Relaxed structures from a DFT study of Sc on Si's site next to interstitial C in SiC (P63mc)

They can include metastable forms and reference structures, such as a clean host or a free molecule. Learned potentials proposed many of the starting structures, and made any amorphous part.

A periodic cell (C81ScSi79, charge -2, net moment 1 μB), relaxed in HSE06:
161
Lattice="-6.1558 10.6622 0 7.6948 -2.6655 -10.0772 -12.3116 -5.3311 0" pbc="T T T"
Si -7.793 2.66 -10.076
Si 1.64 2.658 -10.072
Si -4.872 2.602 -10.036
Si -1.283 2.615 -10.028
C -6.157 -5.322 -8.189
C -3.088 -5.329 -8.192
C -7.687 -2.671 -8.186
C -4.613 -2.656 -8.192
C -1.538 -2.66 -8.193
C 1.538 -2.664 -8.193
C 4.617 -2.664 -8.193
C -9.231 -0.006 -8.183
C -6.167 -0.005 -8.188
C -3.075 0.009 -8.194
C 0.009 0.002 -8.183
C 3.079 -0.004 -8.193
C -10.784 2.663 -8.19
C -7.723 2.658 -8.184
C -4.65 2.653 -8.168
C -1.504 2.656 -8.16
C 1.563 2.657 -8.177
C -6.164 5.331 -8.202
C 0.008 5.329 -8.191
C -3.077 5.325 -8.019
Si -4.622 -6.222 -7.563
Si 0.003 -3.559 -7.569
Si -6.148 -3.549 -7.552
Si -3.077 -3.549 -7.561
Si -7.697 -0.895 -7.551
Si -4.616 -0.878 -7.565
Si -1.536 -0.884 -7.562
Si 1.541 -0.897 -7.557
Si 4.614 -0.894 -7.565
Si -9.25 1.773 -7.55
Si -3.077 1.788 -7.577
Si 3.089 1.767 -7.55
Si -7.696 4.443 -7.571
Si -4.617 4.448 -7.554
Si 1.54 4.44 -7.557
Si -0.008 7.103 -7.56
Si -6.18 1.771 -7.543
Si 0.022 1.769 -7.532
Si -1.539 4.449 -7.548
Si -3.079 7.097 -7.539
C -7.705 -6.221 -5.679
C -9.232 -3.562 -5.662
C -6.15 -3.55 -5.664
C -3.081 -3.55 -5.67
C -10.768 -0.891 -5.657
C -7.696 -0.894 -5.659
C -4.617 -0.871 -5.679
C -1.54 -0.888 -5.668
C 1.535 -0.89 -5.662
C -12.315 1.777 -5.658
C -9.242 1.775 -5.655
C -6.17 1.778 -5.66
C -3.076 1.792 -5.678
C -10.776 4.439 -5.678
C -7.692 4.44 -5.684
C -6.152 7.104 -5.672
C 0.011 1.771 -5.645
C -4.634 4.434 -5.65
C -1.516 4.436 -5.643
C -3.079 7.127 -5.642
Si -6.164 -5.34 -5.056
Si -3.077 0.017 -5.052
Si -9.23 5.324 -5.059
Si -3.077 5.328 -5.06
Si -10.767 -2.668 -5.03
Si -7.696 -2.676 -5.035
Si -1.535 -2.673 -5.044
Si -4.614 -2.641 -5.033
Si -12.306 0 -5.031
Si -9.232 -0.002 -5.031
Si -6.159 0.008 -5.042
Si -0.002 -0.006 -5.032
Si 3.074 -0.007 -5.035
Si -13.855 2.671 -5.033
Si -10.778 2.671 -5.032
Si -7.701 2.673 -5.037
Si -4.623 2.668 -5.04
Si -1.533 2.669 -5.036
Si -6.158 5.327 -5.037
Si -4.619 7.996 -5.033
C -9.243 -5.335 -3.153
C -7.712 -2.68 -3.163
C -4.618 -2.594 -3.163
C -6.163 0.024 -3.172
C -3.073 0.027 -3.178
C -7.696 2.676 -3.152
C -4.615 2.666 -3.151
C -12.324 5.311 -3.202
C -9.228 5.318 -3.203
C -6.154 5.333 -3.153
C -3.073 5.33 -3.16
C -7.681 7.983 -3.168
C -10.777 -2.665 -3.146
C -12.304 0.008 -3.144
C -9.232 0.002 -3.143
C -0.009 -0.005 -3.146
C -13.852 2.666 -3.146
C -10.772 2.671 -3.14
C -1.535 2.672 -3.15
C -4.619 7.994 -3.147
Si -10.776 6.289 -2.564
Si -7.687 -4.451 -2.506
Si -10.783 -4.446 -2.517
Si -12.313 -1.768 -2.517
Si -9.237 -1.779 -2.508
Si -6.204 -1.751 -2.523
Si -3.03 -1.75 -2.525
Si -13.851 0.889 -2.523
Si -10.768 0.9 -2.512
Si -7.692 0.903 -2.517
Si -4.617 0.885 -2.528
Si -1.543 0.899 -2.515
Si -15.393 3.554 -2.518
Si -12.316 3.568 -2.52
Si -9.231 3.578 -2.522
Si -6.152 3.56 -2.522
Si -3.077 3.556 -2.524
Si -7.708 6.214 -2.505
Si -4.61 6.215 -2.523
Si -6.157 8.877 -2.508
C -11.461 6.274 -0.839
C -10.072 6.292 -0.835
C -6.417 -1.607 -0.723
C -2.814 -1.599 -0.723
C -10.836 -4.433 -0.625
C -9.299 -1.766 -0.62
C -12.321 -1.745 -0.625
C -13.844 0.875 -0.627
C -10.77 0.917 -0.621
C -7.719 0.942 -0.624
C -4.618 0.885 -0.63
C -1.522 0.959 -0.623
C -15.39 3.548 -0.623
C -12.351 3.518 -0.62
C -9.203 3.545 -0.62
C -6.135 3.551 -0.624
C -3.079 3.555 -0.627
C -14.033 6.215 -0.619
C -7.508 6.215 -0.616
C -4.549 6.216 -0.625
C -6.099 8.886 -0.617
Sc -10.772 8.123 -0.108
Si -10.806 -2.656 -0.004
Si -7.74 -2.652 -0.029
Si -13.843 -2.631 -0.001
Si -15.362 -0.01 -0.001
Si -12.299 0.02 -0.004
Si -9.239 0.013 -0.008
Si -6.206 0.038 -0.019
Si -3.032 0.045 -0.018
Si -0.028 0.001 -0.006
Si -13.867 2.64 -0.002
Si -16.906 2.658 0.001
Si -10.769 2.699 -0.003
Si -7.687 2.673 0.001
Si -4.611 2.654 -0.007
Si -7.654 8.007 -0.023

A periodic cell (C81ScSi79, charge +1), relaxed in HSE06:
161
Lattice="-6.1558 10.6622 0 7.6948 -2.6655 -10.0772 -12.3116 -5.3311 0" pbc="T T T"
Si -6.157 -5.328 -10.075
Si 4.619 -2.65 -10.07
Si -9.212 0 -10.075
Si -6.149 -0.002 -10.074
Si -1.56 2.65 -10.061
Si -7.685 2.669 -10.075
Si 1.553 2.66 -10.07
Si -3.101 5.32 -10.06
Si -1.541 -2.663 -10.019
C -3.09 -5.361 -8.202
C -6.159 -5.333 -8.187
C -7.707 -2.662 -8.194
C -4.653 -2.661 -8.204
C 1.574 -2.655 -8.21
C 4.63 -2.665 -8.193
C -9.228 0.006 -8.194
C -6.157 -0.001 -8.187
C -3.102 0.016 -8.206
C 0.026 0.027 -8.209
C 3.081 0.004 -8.19
C -10.768 2.655 -8.198
C -7.692 2.665 -8.189
C -4.621 2.662 -8.192
C -1.543 2.663 -8.182
C 1.544 2.678 -8.194
C -6.151 5.303 -8.207
C -3.08 5.328 -8.182
C 0.005 5.33 -8.222
C -1.54 -2.664 -8.054
Si -4.632 -6.241 -7.554
Si -6.185 -3.556 -7.553
Si -3.191 -3.617 -7.567
Si 0.113 -3.614 -7.579
Si -7.696 -0.888 -7.556
Si -4.625 -0.89 -7.557
Si 1.547 -0.883 -7.561
Si 4.617 -0.889 -7.557
Si -1.535 -0.76 -7.577
Si -9.227 1.778 -7.558
Si -6.157 1.775 -7.555
Si 0.012 1.8 -7.553
Si 3.073 1.782 -7.557
Si -7.697 4.438 -7.557
Si -1.535 4.443 -7.563
Si 1.546 4.453 -7.565
Si -3.053 7.108 -7.555
Si 0.009 7.1 -7.568
Si -3.091 1.786 -7.549
Si -4.614 4.426 -7.549
C -7.7 -6.225 -5.666
C -3.331 -3.699 -5.701
C -6.229 -3.557 -5.662
C -9.255 -3.549 -5.664
Sc -1.536 -2.664 -5.683
C -10.76 -0.864 -5.671
C -7.7 -0.887 -5.661
C -4.619 -0.895 -5.661
C 1.54 -0.887 -5.665
C -1.529 -0.595 -5.727
C -12.298 1.754 -5.676
C -9.224 1.78 -5.664
C -6.158 1.774 -5.66
C -3.102 1.806 -5.658
C 0.031 1.839 -5.666
C -10.81 4.38 -5.664
C -7.698 4.447 -5.662
C -4.6 4.407 -5.659
C -1.532 4.442 -5.669
C -5.896 6.972 -5.728
C -3.009 7.107 -5.669
Si -3.092 0.043 -5.051
Si 0.028 0.074 -5.055
Si -9.289 5.273 -5.051
Si -6.122 5.3 -5.052
Si -4.539 7.986 -5.056
Si -6.169 -5.339 -5.048
Si -7.734 -2.662 -5.037
Si -4.697 -2.684 -5.05
Si -10.762 -2.627 -5.041
Si -9.228 0.012 -5.038
Si -6.163 -0.001 -5.039
Si 3.08 0.004 -5.046
Si -10.778 2.629 -5.041
Si -13.812 2.66 -5.048
Si -7.692 2.664 -5.04
Si -4.62 2.663 -5.04
Si -1.541 2.67 -5.048
Si -3.07 5.328 -5.049
Si 0.002 5.324 -5.042
C -0.981 -2.344 -3.529
C -9.222 -5.323 -3.153
C -4.72 -2.68 -3.154
C -3.081 -0.007 -3.151
C 0.059 0.106 -3.156
C -13.808 2.658 -3.159
C -4.616 2.666 -3.151
C -1.545 2.662 -3.154
C -9.297 5.248 -3.155
C -12.323 5.321 -3.156
C -6.16 5.334 -3.152
C -3.08 5.329 -3.156
C -4.494 7.996 -3.157
C -7.733 -2.66 -3.144
C -10.761 -2.621 -3.147
C -12.316 -0.009 -3.148
C -9.231 0.011 -3.144
C -6.164 0.002 -3.142
C -10.781 2.628 -3.147
C -7.692 2.662 -3.143
C -8.13 7.746 -3.027
Si -10.723 -4.372 -2.516
Si -7.694 -4.439 -2.523
Si -12.32 -1.777 -2.519
Si -6.222 -1.773 -2.513
Si -9.241 -1.748 -2.501
Si -3.317 -1.715 -2.461
Si -13.848 0.886 -2.525
Si -10.778 0.868 -2.505
Si -7.701 0.89 -2.506
Si -4.627 0.903 -2.518
Si -1.531 0.896 -2.511
Si -12.296 3.545 -2.521
Si -9.26 3.494 -2.514
Si -6.146 3.541 -2.518
Si -15.303 3.562 -2.516
Si -3.076 3.555 -2.522
Si -7.759 5.982 -2.463
Si -10.806 6.199 -2.513
Si -4.604 6.224 -2.513
Si -5.835 9.07 -2.496
C -6.131 8.897 -0.658
C -10.759 -4.436 -0.628
C -12.315 -1.78 -0.625
C -9.236 -1.764 -0.596
C -6.166 -1.775 -0.622
C -13.855 0.892 -0.632
C -10.771 0.879 -0.598
C -7.701 0.887 -0.599
C -4.612 0.894 -0.63
C -1.535 0.887 -0.623
C -9.238 3.543 -0.622
C -15.372 3.56 -0.625
C -12.311 3.554 -0.631
C -6.149 3.557 -0.63
C -3.077 3.556 -0.627
C -13.848 6.218 -0.632
C -10.777 6.216 -0.621
C -7.703 6.196 -0.617
C -4.617 6.224 -0.626
C -9.256 8.889 -0.615
Si -12.302 -5.316 0.001
Si -10.776 -2.666 -0.001
Si -7.699 -2.675 -0.005
Si -12.326 -0.002 -0.006
Si -6.147 0.005 -0.007
Si -10.784 2.664 -0.004
Si -7.686 2.672 -0.006
Si -4.612 2.67 0.001
Si -12.318 5.325 0
Si -3.077 5.332 -0.002
Si -7.69 7.998 -0.035

A periodic cell (C81ScSi79, charge +3), relaxed in HSE06:
161
Lattice="-6.1558 10.6622 0 7.6948 -2.6655 -10.0772 -12.3116 -5.3311 0" pbc="T T T"
Si -1.535 -2.662 -10.067
Si 1.547 -2.66 -10.076
Si 0.008 0.007 -10.075
Si -4.618 2.665 -10.074
Si -1.535 2.664 -10.064
Si 1.541 2.662 -10.07
Si -3.079 5.334 -10.065
C -3.077 -5.352 -8.224
C -6.176 -5.341 -8.228
C -7.705 -2.663 -8.188
C -4.635 -2.652 -8.225
C 1.549 -2.661 -8.201
C 4.617 -2.667 -8.188
C -9.23 0.002 -8.181
C -6.161 0.001 -8.191
C -3.089 0.01 -8.203
C 0.008 0.01 -8.202
C 3.072 0.002 -8.192
C -10.774 2.658 -8.185
C -7.696 2.662 -8.191
C -4.619 2.664 -8.192
C -1.54 2.666 -8.182
C 1.545 2.669 -8.182
C -6.154 5.319 -8.203
C -3.08 5.327 -8.184
C 0.003 5.332 -8.186
C -1.543 -2.666 -8.12
Si -4.633 -6.228 -7.7
Si -6.172 -3.562 -7.701
Si -3.115 -3.574 -7.717
Si 0.053 -3.583 -7.556
Si -7.694 -0.882 -7.571
Si -4.617 -0.865 -7.583
Si 1.53 -0.89 -7.562
Si 4.59 -0.902 -7.584
Si -1.538 -0.824 -7.557
Si -9.226 1.776 -7.571
Si -6.151 1.779 -7.564
Si -3.079 1.787 -7.554
Si 0.004 1.784 -7.554
Si 3.066 1.771 -7.57
Si -7.676 4.432 -7.582
Si -4.612 4.435 -7.554
Si -1.537 4.444 -7.558
Si 1.54 4.445 -7.562
Si -3.079 7.103 -7.557
Si -0.009 7.101 -7.572
C -4.734 -4.509 -5.801
C -3.502 -3.798 -5.768
C -7.771 -6.262 -5.681
C -5.984 -3.717 -5.702
C -9.216 -3.566 -5.668
C -10.757 -0.873 -5.663
C -7.67 -0.903 -5.666
C 1.519 -0.892 -5.669
C -4.613 -0.835 -5.68
C -1.542 -0.699 -5.726
C -12.303 1.8 -5.669
C -9.228 1.808 -5.666
C -6.153 1.777 -5.667
C -3.084 1.814 -5.663
C 0.028 1.808 -5.662
C -7.647 4.421 -5.679
C -4.596 4.414 -5.664
C -1.526 4.455 -5.665
C -10.83 4.675 -5.701
C -5.998 7.015 -5.724
C -3.057 7.096 -5.665
Sc -1.632 -2.715 -5.184
Si -10.773 -2.645 -5.035
Si -7.799 -2.622 -4.989
Si -12.306 -0.007 -5.038
Si -9.237 0.001 -5.032
Si -6.157 0.031 -5.024
Si -0.004 0.028 -5.045
Si 3.023 -0.013 -5.032
Si -3.05 0.065 -5.036
Si -10.781 2.554 -4.989
Si -7.665 2.651 -5.023
Si -4.608 2.669 -5.033
Si -1.528 2.678 -5.043
Si -6.088 5.326 -5.033
Si -3.073 5.323 -5.043
Si -4.6 7.984 -5.043
Si -1.56 7.959 -5.03
Si -6.377 -5.456 -4.907
Si -4.661 -2.484 -4.941
Si -9.099 5.204 -4.941
C -9.241 -5.335 -3.152
C -12.307 0.007 -3.152
C -9.225 0.006 -3.152
C -0.002 0.001 -3.155
C -13.854 2.663 -3.15
C -1.537 2.668 -3.154
C -3.079 5.33 -3.155
C -4.618 7.995 -3.151
C -10.764 -2.662 -3.15
C -7.676 -2.677 -3.149
C -4.62 -2.654 -3.123
C -6.155 0.004 -3.144
C -3.08 0.005 -3.15
C -10.772 2.689 -3.149
C -7.69 2.666 -3.143
C -4.619 2.664 -3.15
C -12.334 5.319 -3.108
C -9.225 5.324 -3.122
C -6.152 5.329 -3.147
C -7.704 7.992 -3.038
Si -10.785 -4.448 -2.527
Si -7.728 -4.449 -2.488
Si -12.315 -1.778 -2.533
Si -9.243 -1.767 -2.515
Si -6.159 -1.755 -2.488
Si -3.048 -1.761 -2.483
Si -13.861 0.883 -2.528
Si -10.77 0.877 -2.516
Si -7.69 0.892 -2.503
Si -4.608 0.897 -2.513
Si -1.536 0.888 -2.529
Si -15.404 3.546 -2.516
Si -12.333 3.531 -2.487
Si -9.215 3.542 -2.488
Si -6.144 3.559 -2.511
Si -3.081 3.555 -2.531
Si -10.772 6.22 -2.504
Si -7.666 6.239 -2.48
Si -4.615 6.223 -2.52
Si -6.164 8.881 -2.518
C -10.773 -4.449 -0.635
C -12.313 -1.777 -0.635
C -9.227 -1.772 -0.624
C -6.159 -1.776 -0.616
C -13.859 0.893 -0.636
C -10.767 0.893 -0.625
C -7.697 0.889 -0.61
C -4.616 0.892 -0.625
C -1.541 0.881 -0.634
C -15.39 3.554 -0.625
C -12.315 3.551 -0.618
C -9.235 3.552 -0.616
C -6.155 3.556 -0.625
C -3.085 3.557 -0.636
C -13.856 6.219 -0.619
C -10.773 6.219 -0.626
C -7.693 6.206 -0.598
C -4.62 6.223 -0.621
C -9.246 8.891 -0.6
C -6.147 8.888 -0.612
Si -10.769 -2.678 -0.051
Si -12.322 0.01 -0.052
Si -1.555 2.657 -0.054
Si -7.691 -2.67 0
Si -3.084 0 -0.001
Si -0.002 -0.006 -0.024
Si -13.859 2.666 -0.005
Si -10.775 2.673 0
Si -4.623 2.666 -0.009
Si -15.393 5.325 -0.005
Si -3.087 5.332 -0.028
Si -7.694 7.997 -0.004
Si -4.617 7.999 0

A periodic cell (C81ScSi79, charge +2, net moment 1 μB), relaxed in HSE06:
161
Lattice="-6.1558 10.6622 0 7.6948 -2.6655 -10.0772 -12.3116 -5.3311 0" pbc="T T T"
Si -1.536 -2.663 -10.063
Si -4.618 2.665 -10.073
Si -1.536 2.663 -10.064
Si 1.542 2.663 -10.072
Si -3.079 5.334 -10.065
C -3.08 -5.353 -8.222
C -6.177 -5.343 -8.225
C -7.707 -2.661 -8.204
C -4.637 -2.656 -8.222
C 1.55 -2.66 -8.202
C 4.618 -2.668 -8.189
C -9.228 0.002 -8.183
C -6.159 0 -8.191
C -3.089 0.008 -8.203
C 0.01 0.009 -8.203
C 3.074 0.001 -8.193
C -10.773 2.654 -8.201
C -7.695 2.663 -8.191
C -4.618 2.664 -8.191
C -1.54 2.665 -8.181
C 1.545 2.669 -8.184
C -6.154 5.318 -8.202
C -3.08 5.327 -8.183
C 0.003 5.331 -8.188
C -1.543 -2.667 -8.129
Si -4.634 -6.234 -7.663
Si -6.177 -3.561 -7.664
Si -3.119 -3.578 -7.676
Si 0.048 -3.58 -7.559
Si -7.693 -0.888 -7.571
Si -4.617 -0.875 -7.58
Si 1.533 -0.89 -7.564
Si 4.598 -0.898 -7.585
Si -1.537 -0.831 -7.56
Si -9.231 1.779 -7.571
Si -6.153 1.778 -7.564
Si -3.079 1.784 -7.554
Si 0.006 1.783 -7.555
Si 3.073 1.775 -7.571
Si -7.684 4.436 -7.58
Si -4.613 4.435 -7.554
Si -1.536 4.444 -7.558
Si 1.542 4.445 -7.562
Si -3.077 7.104 -7.558
Si -0.002 7.104 -7.572
C -4.754 -4.522 -5.857
C -3.491 -3.792 -5.762
C -7.751 -6.251 -5.68
C -6.046 -3.667 -5.722
C -9.21 -3.563 -5.668
C -10.755 -0.873 -5.665
C -7.669 -0.911 -5.666
C 1.527 -0.891 -5.671
C -4.609 -0.847 -5.675
C -1.539 -0.7 -5.727
C -12.297 1.802 -5.669
C -9.234 1.812 -5.666
C -6.153 1.776 -5.667
C -3.084 1.812 -5.663
C 0.032 1.808 -5.662
C -7.656 4.429 -5.674
C -4.596 4.415 -5.664
C -1.523 4.455 -5.665
C -10.817 4.595 -5.721
C -5.997 7.015 -5.726
C -3.052 7.101 -5.666
Sc -1.642 -2.722 -5.189
Si -7.744 -2.658 -5.002
Si -10.763 -2.646 -5.039
Si -12.301 0.001 -5.04
Si -9.232 0.003 -5.036
Si -6.156 0.023 -5.028
Si -0.002 0.027 -5.048
Si 3.035 -0.008 -5.036
Si -3.051 0.058 -5.039
Si -10.783 2.619 -5.002
Si -7.672 2.654 -5.028
Si -4.609 2.668 -5.034
Si -1.525 2.677 -5.045
Si -6.094 5.326 -5.037
Si -3.07 5.326 -5.044
Si -4.599 7.984 -5.047
Si -1.549 7.965 -5.034
Si -6.34 -5.436 -4.916
Si -4.661 -2.515 -4.945
Si -9.125 5.219 -4.945
C -9.238 -5.334 -3.154
C -10.763 -2.662 -3.152
C -12.306 0.006 -3.154
C -9.226 0.005 -3.153
C -3.079 0.003 -3.151
C -0.001 0 -3.157
C -13.852 2.664 -3.152
C -4.619 2.664 -3.151
C -1.536 2.668 -3.157
C -3.078 5.33 -3.157
C -4.617 7.995 -3.155
C -7.682 -2.675 -3.145
C -4.624 -2.658 -3.121
C -6.155 0.002 -3.145
C -10.772 2.682 -3.145
C -7.691 2.666 -3.145
C -12.327 5.323 -3.111
C -9.23 5.321 -3.12
C -6.153 5.329 -3.149
C -7.705 7.991 -3.04
Si -10.783 -4.447 -2.528
Si -7.724 -4.446 -2.491
Si -12.313 -1.778 -2.532
Si -9.24 -1.769 -2.516
Si -6.163 -1.76 -2.489
Si -3.051 -1.765 -2.487
Si -13.857 0.884 -2.528
Si -10.769 0.88 -2.518
Si -7.691 0.891 -2.507
Si -4.609 0.895 -2.515
Si -1.535 0.888 -2.529
Si -15.401 3.547 -2.519
Si -12.327 3.531 -2.49
Si -9.221 3.54 -2.489
Si -6.146 3.558 -2.514
Si -3.079 3.554 -2.531
Si -10.771 6.22 -2.503
Si -7.671 6.236 -2.485
Si -4.615 6.223 -2.523
Si -6.165 8.879 -2.522
C -10.772 -4.449 -0.637
C -12.314 -1.778 -0.637
C -9.23 -1.773 -0.623
C -6.159 -1.776 -0.615
C -13.858 0.892 -0.638
C -10.769 0.89 -0.625
C -7.697 0.888 -0.613
C -4.616 0.891 -0.627
C -1.54 0.881 -0.635
C -15.389 3.553 -0.626
C -12.315 3.552 -0.619
C -9.235 3.551 -0.615
C -6.154 3.555 -0.626
C -3.083 3.556 -0.638
C -13.854 6.217 -0.62
C -10.773 6.219 -0.623
C -7.694 6.205 -0.599
C -4.621 6.223 -0.627
C -9.246 8.891 -0.602
C -6.146 8.886 -0.618
Si -10.772 -2.677 -0.04
Si -7.694 -2.67 0
Si -12.322 0.006 -0.04
Si -6.149 0.006 0
Si -3.081 0.001 -0.001
Si 0 -0.008 -0.023
Si -13.857 2.665 -0.005
Si -10.775 2.668 0
Si -7.686 2.67 0.001
Si -4.62 2.666 -0.009
Si -1.551 2.658 -0.042
Si -15.394 5.325 -0.005
Si -3.087 5.333 -0.026
Si -7.693 7.996 -0.006
Si -4.617 7.998 -0.002

A periodic cell (C81ScSi79, net moment 1 μB), relaxed in HSE06:
161
Lattice="-6.1558 10.6622 0 7.6948 -2.6655 -10.0772 -12.3116 -5.3311 0" pbc="T T T"
Si -4.602 -7.976 -10.062
Si 4.618 -2.658 -10.075
Si -9.204 0 -10.06
Si -6.145 -0.002 -10.074
Si 6.155 0.002 -10.076
Si -7.682 2.671 -10.074
Si -1.552 2.653 -10.068
Si 1.545 2.663 -10.076
Si -3.093 5.324 -10.067
Si -1.542 -2.663 -10.02
C -3.088 -5.36 -8.212
C -6.159 -5.333 -8.188
C -7.707 -2.663 -8.194
C -4.653 -2.66 -8.216
C 1.563 -2.657 -8.209
C 4.625 -2.667 -8.194
C -9.224 0.003 -8.183
C -6.157 -0.002 -8.187
C -3.099 0.01 -8.208
C 0.019 0.018 -8.208
C 3.079 0.002 -8.19
C -10.769 2.661 -8.188
C -7.692 2.665 -8.188
C -4.621 2.662 -8.193
C -1.544 2.661 -8.185
C 1.54 2.674 -8.194
C -6.155 5.308 -8.209
C -3.081 5.329 -8.185
C 0.004 5.329 -8.222
C -1.547 -2.668 -8.078
Si -4.628 -6.233 -7.551
Si -6.18 -3.555 -7.555
Si -3.177 -3.608 -7.574
Si 0.078 -3.598 -7.568
Si -7.693 -0.891 -7.552
Si -4.621 -0.893 -7.56
Si 1.541 -0.887 -7.559
Si 4.615 -0.89 -7.558
Si -1.539 -0.798 -7.567
Si -9.227 1.779 -7.554
Si -6.156 1.775 -7.555
Si -3.089 1.779 -7.551
Si 0.006 1.79 -7.552
Si 3.071 1.78 -7.558
Si -7.698 4.442 -7.56
Si -4.619 4.431 -7.551
Si -1.537 4.441 -7.565
Si 1.543 4.45 -7.566
Si -3.064 7.109 -7.554
Si 0.005 7.1 -7.568
C -3.369 -3.72 -5.76
C -7.703 -6.227 -5.667
C -9.259 -3.551 -5.665
C -6.238 -3.558 -5.665
C -10.763 -0.867 -5.671
C -7.7 -0.889 -5.659
C -4.621 -0.9 -5.663
C 1.537 -0.888 -5.663
C -1.535 -0.606 -5.741
C -12.302 1.75 -5.676
C -9.226 1.779 -5.662
C -6.16 1.773 -5.66
C -3.105 1.803 -5.66
C 0.026 1.83 -5.663
C -10.816 4.375 -5.663
C -7.703 4.447 -5.664
C -4.604 4.406 -5.66
C -1.536 4.439 -5.67
C -5.908 6.972 -5.741
C -3.019 7.108 -5.666
Sc -1.565 -2.68 -5.464
Si -4.693 -2.698 -5.058
Si -3.086 0.035 -5.054
Si -9.298 5.283 -5.058
Si -6.126 5.308 -5.055
Si -3.075 5.329 -5.05
Si -6.172 -5.34 -5.049
Si -7.737 -2.665 -5.037
Si -10.768 -2.632 -5.042
Si -9.229 0.01 -5.039
Si -6.159 -0.004 -5.039
Si 3.075 0.001 -5.045
Si 0.015 0.053 -5.048
Si -10.782 2.628 -5.041
Si -13.818 2.658 -5.049
Si -7.694 2.668 -5.04
Si -4.621 2.663 -5.04
Si -1.543 2.665 -5.048
Si -0.002 5.322 -5.044
Si -4.562 7.985 -5.049
C -0.902 -2.299 -3.427
C -9.219 -5.321 -3.152
C -4.727 -2.683 -3.157
C -12.317 -0.011 -3.151
C -3.077 -0.016 -3.151
C -13.8 2.658 -3.16
C -4.618 2.665 -3.15
C -1.547 2.66 -3.154
C -9.302 5.244 -3.157
C -12.324 5.319 -3.157
C -6.166 5.342 -3.153
C -3.082 5.329 -3.156
C -8.155 7.731 -3.176
C -7.734 -2.659 -3.144
C -10.758 -2.614 -3.149
C -9.229 0.013 -3.147
C -6.162 0.001 -3.144
C 0.071 0.121 -3.146
C -10.779 2.626 -3.148
C -7.691 2.665 -3.146
C -4.474 7.999 -3.146
Si -10.72 -4.365 -2.517
Si -7.692 -4.437 -2.524
Si -12.321 -1.779 -2.521
Si -6.215 -1.775 -2.516
Si -3.272 -1.759 -2.491
Si -9.239 -1.746 -2.504
Si -13.85 0.886 -2.527
Si -10.778 0.868 -2.508
Si -7.697 0.893 -2.509
Si -4.62 0.894 -2.52
Si -1.529 0.89 -2.511
Si -12.291 3.545 -2.523
Si -9.258 3.5 -2.517
Si -15.293 3.561 -2.516
Si -6.15 3.551 -2.52
Si -3.079 3.554 -2.523
Si -7.775 6.043 -2.492
Si -10.804 6.2 -2.52
Si -4.608 6.23 -2.513
Si -5.802 9.088 -2.442
C -10.755 -4.434 -0.629
C -12.316 -1.78 -0.628
C -9.235 -1.763 -0.603
C -6.164 -1.775 -0.623
C -13.857 0.892 -0.636
C -10.772 0.879 -0.606
C -7.701 0.888 -0.605
C -4.613 0.893 -0.63
C -1.533 0.886 -0.62
C -9.237 3.543 -0.624
C -15.367 3.561 -0.622
C -12.308 3.554 -0.632
C -6.15 3.557 -0.63
C -3.077 3.555 -0.627
C -13.845 6.22 -0.633
C -10.776 6.217 -0.624
C -7.701 6.201 -0.627
C -4.617 6.226 -0.623
C -9.251 8.889 -0.626
C -6.112 8.908 -0.613
Si -10.773 -2.666 -0.004
Si -7.698 -2.671 -0.004
Si -12.327 0 -0.011
Si -6.15 0.005 -0.005
Si -10.781 2.663 -0.004
Si -7.688 2.671 -0.004
Si -4.614 2.668 -0.001
Si -12.314 5.327 -0.001
Si -3.079 5.332 -0.003
Si -7.687 7.999 -0.043
